Computed values

With PBEsol+SOC, we obtain for AlCuF6 (space group R-3) a largest spin moment on one atom of 1.104 μB and a largest orbital moment on one atom, in size of 0.103 μB.
With r²SCAN+D4, we obtain for a substitutional oxygen impurity at the fluorine site in CaF2 (space group Fm-3m) (O doping level: 12.5%) a net spin moment of the cell of 1 μB and a largest spin moment on one atom of 0.862 μB.